Calculated properties

compound & functional & remark & optical dielectric constant & index of refraction & optical anisotropy Δn & reflectivity below the band gap & electronic polarizability α$_e$ [Å³ per formula unit] & highest infrared-active longitudinal optical mode frequency [cm^-1] \\
\hline
langasite-type La$_3$Ga$_5$GeO$_{14}$ & r²SCAN & has imaginary modes & 3.81 & 1.95 & 0.002 & 0.104 & 34.3 & 760 \\